First-principles data

titanium indium oxide (Ti₃InO) (space group Cmcm, no. 63)
functional: r²SCAN
calculated band-gap energy: 0.0 eV

Li₂SiSe₂S (space group Cmc2₁, no. 36)
functional: PET-OMat-S+D3(BJ) (machine-learned potential)
bulk modulus B: 38 GPa

Hf-Nb-Ag compound HfNbAg (space group P4/nmm, no. 129), (100) surface plane, 6.8 Å thick film
functional: GGA-PBEsol
calculated band-gap energy: 0.0 eV

Zr2AuAl2 (space group P4/mbm), Pd substituting for Au, 1 in 8
functional: SevenNet-0 (machine-learned potential)
ΔE_sub: -0.2 eV

ordered Cd₀.₅Zn₀.₅S (space group Pmc2₁, no. 26), (010) surface plane, 6.9 Å thick film
functional: r²SCAN
surface energy: 0.4 J/m²

copper gold oxide (CuAuO₂) (space group I4₁22, no. 98)
functional: HSE
D(E) averaged from about 0.4 eV below to about 0.4 eV above EF: 0.157 states/eV per atom

titanium zinc nitride (Ti₂ZnN) (space group P6₃/mmc, no. 194), Si substituting for Zn (Si_Zn), Si doping level: 25%
functional: r²SCAN
cell length a: 3.000 Å
unit-cell edge length c: 13.15 Å
average distance from the impurity site to the 12 nearest atoms: 2.826 Å
ΔV_atom/V_atom: -1.444 %

r-BN, neutral B-on-N antisite defect (B_N), B-rich limit, 64-atom supercell
functional: r²SCAN+rVV10
energy of formation: 4.7 eV

RuSbP (space group Pmn21), neutral Sb vacancy, 24-atom cell, from the pure elements
functional: r²SCAN+rVV10
energy of formation: 2.4 eV

theta-TaN, As substituting for N (As_N), site fraction 1/18
functional: r²SCAN+SOC
remark: doubtful: it includes the strain energy of another functional's geometry
ΔE_sub: 5.3 eV

Sr7In3O2 (space group P2/m), Zn substituting for In (next to 2 In and 10 Sr), 1 in 6
functional: HSE
remark: doubtful: it includes the strain energy of another functional's geometry
ΔE_sub: 1.1 eV

KAlSTe (space group I2₁2₁2₁, no. 24)
functional: HSE
formation enthalpy: -1.1 eV per atom